First-principles data

## reaction MoH2Cp2(g) + 5 SiH2I2(g) → MoSi2(s) + 2 cyclo[CH(SiI3)CHCHCHCH](g) + SiI4(g) + 6 H2(g)
rev-vdW-DF2 results
remark: this method missed its lab check, putting depositions too far uphill
ΔE_elec of reaction: -1.97 eV
ΔG at 200 °C with each gas at 1 bar: -3.33 eV
ΔG at 300 °C with each gas at 1 bar: -3.58 eV
ΔG at 400 °C with each gas at 1 bar: -3.85 eV

## the reaction 7/3 Ti(C6H6)2(g) + 7 SiH2Cl2(g) → TiSi2(s) + 4/3 TiCl3(g) + 7/3 C6H6(g) + 5 SiCl2(g) + 7 C2H2(g) + 7 H2(g)
optB88-vdW//rev-vdW-DF2 results
remark: this method missed its lab check, putting depositions too far uphill
ΔE_elec of reaction: 21.13 eV
ΔG at 200 °C with each gas at 1 bar: 10.29 eV
ΔG at 300 °C with each gas at 1 bar: 8.27 eV
ΔG at 400 °C with each gas at 1 bar: 6.23 eV